{"formula": "Ni2Ge3O8", "sg": "C2/m", "xc": "Boltzmann equation in r2SCAN+U", "remark": "without scattering by spins", "ratio of the best direction's lattice thermal conductivity to the worst's at 300 K by the Boltzmann equation in r2SCAN+U": 1.68, "lattice thermal conductivity in its worst direction at 300 K by the Boltzmann equation in r2SCAN+U [W/(m K)]": 13.66, "mean lattice thermal conductivity at 300 K by the Boltzmann equation in r2SCAN+U [W/(m K)]": 18.55, "mean lattice thermal conductivity in r2SCAN+U at 300 K in grains of 50 nm [W/(m K)]": 7.3}
{"formula": "MgMo2O4", "sg": "Fd-3m", "xc": "Boltzmann equation in r2SCAN+U", "remark": "without scattering by spins", "ratio of the best direction's lattice thermal conductivity to the worst's at 300 K by the Boltzmann equation in r2SCAN+U": 1.00, "lattice thermal conductivity in r2SCAN+U at 300 K in the worst direction [W/(m K)]": 30.8, "mean lattice thermal conductivity at 300 K by the Boltzmann equation in r2SCAN+U [W/(m K)]": 30.79}
{"formula": "Cu7V6O19", "sg": "P-1", "xc": "Boltzmann equation in r2SCAN+U", "remark": "without scattering by spins", "ratio of the best direction's lattice thermal conductivity to the worst's at 300 K by the Boltzmann equation in r2SCAN+U": 1.42, "lattice thermal conductivity in its worst direction at 300 K by the Boltzmann equation in r2SCAN+U [W/(m K)]": 1.78, "mean lattice thermal conductivity in r2SCAN+U at 300 K [W/(m K)]": 2.08}
{"formula": "NiSn(BO3)2", "sg": "R-3", "xc": "Boltzmann equation in r2SCAN+U", "remark": "without scattering by spins", "ratio of the best direction's lattice thermal conductivity to the worst's at 300 K by the Boltzmann equation in r2SCAN+U": 1.25, "lattice thermal conductivity in its worst direction at 300 K by the Boltzmann equation in r2SCAN+U [W/(m K)]": 14.62, "mean lattice thermal conductivity at 300 K by the Boltzmann equation in r2SCAN+U [W/(m K)]": 17.10, "mean lattice thermal conductivity in r2SCAN+U at 300 K in grains of 50 nm [W/(m K)]": 7.5}
{"formula": "Cu5MgO8", "sg": "I-4m2", "xc": "Boltzmann equation in r2SCAN+U", "remark": "without scattering by spins", "ratio of the best direction's lattice thermal conductivity to the worst's at 300 K by the Boltzmann equation in r2SCAN+U": 1.19, "lattice thermal conductivity in its worst direction at 300 K by the Boltzmann equation in r2SCAN+U [W/(m K)]": 12.15, "mean lattice thermal conductivity in r2SCAN+U at 300 K [W/(m K)]": 13.67}
{"formula": "Mg3NiO4", "sg": "Pm-3m", "xc": "Boltzmann equation in r2SCAN+U", "remark": "without scattering by spins", "ratio of the best direction's lattice thermal conductivity to the worst's at 300 K by the Boltzmann equation in r2SCAN+U": 1.00, "mean lattice thermal conductivity at 300 K by the Boltzmann equation in r2SCAN+U [W/(m K)]": 38.13}
{"formula": "calcite-type vanadium borate", "xc": "Boltzmann equation in r2SCAN+U", "remark": "without scattering by spins", "ratio of the best direction's lattice thermal conductivity to the worst's at 300 K by the Boltzmann equation in r2SCAN+U": 1.04, "lattice thermal conductivity in its worst direction at 300 K by the Boltzmann equation in r2SCAN+U [W/(m K)]": 31.18, "mean lattice thermal conductivity at 300 K by the Boltzmann equation in r2SCAN+U [W/(m K)]": 32.11}
{"formula": "SrCu2(SeO3)2Cl2", "sg": "P21", "xc": "Boltzmann equation in r2SCAN+U", "remark": "without scattering by spins", "ratio of the best direction's lattice thermal conductivity to the worst's at 300 K by the Boltzmann equation in r2SCAN+U": 1.11, "lattice thermal conductivity in its worst direction at 300 K by the Boltzmann equation in r2SCAN+U [W/(m K)]": 1.37, "mean lattice thermal conductivity in r2SCAN+U at 300 K [W/(m K)]": 1.45}
{"formula": "Ca2NiTeO6", "sg": "P2_1/c", "xc": "Boltzmann equation in r2SCAN+U", "remark": "without scattering by spins", "ratio of the best direction's lattice thermal conductivity to the worst's at 300 K by the Boltzmann equation in r2SCAN+U": 1.18, "lattice thermal conductivity in its worst direction at 300 K by the Boltzmann equation in r2SCAN+U [W/(m K)]": 5.31, "mean lattice thermal conductivity in r2SCAN+U at 300 K [W/(m K)]": 5.68}
{"formula": "α-Cu3V2O8", "sg": "P-1", "xc": "Boltzmann equation in r2SCAN+U", "remark": "without scattering by spins", "ratio of the best direction's lattice thermal conductivity to the worst's at 300 K by the Boltzmann equation in r2SCAN+U": 2.84, "lattice thermal conductivity in r2SCAN+U at 300 K in the worst direction [W/(m K)]": 1.45, "mean lattice thermal conductivity at 300 K by the Boltzmann equation in r2SCAN+U [W/(m K)]": 2.82}
{"formula": "spinel Cu2GeO4", "sg": "I41/amd", "xc": "Boltzmann equation in r2SCAN+U", "remark": "without scattering by spins", "ratio of the best direction's lattice thermal conductivity to the worst's at 300 K by the Boltzmann equation in r2SCAN+U": 3.94, "lattice thermal conductivity in its worst direction at 300 K by the Boltzmann equation in r2SCAN+U [W/(m K)]": 6.47, "mean lattice thermal conductivity in r2SCAN+U at 300 K [W/(m K)]": 19.16}
{"formula": "CuMg2V2O8", "sg": "P21/c", "xc": "Boltzmann equation in r2SCAN+U", "remark": "without scattering by spins", "ratio of the best direction's lattice thermal conductivity to the worst's at 300 K by the Boltzmann equation in r2SCAN+U": 1.39, "lattice thermal conductivity in its worst direction at 300 K by the Boltzmann equation in r2SCAN+U [W/(m K)]": 5.49, "mean lattice thermal conductivity in r2SCAN+U at 300 K [W/(m K)]": 6.90}